Simulation summary

At the PBEsol+D3(BJ) level, the (100) surface of α-cristobalite GeO2 (space group P41212) (7.5 Å film) shows a computed electronic band gap of 2.93 eV. In the lab, bulk GeO2 (rutile, P42/mnm) shows a band gap of 4.68 eV. At the HSE12s level, a cadmium-for-lead substitution in PbO₂ (space group Pnma, orthorhombic) (6.25% Cd doping) shows a DOS near EF (about ±0.4 eV) of 0.141 states/eV per atom.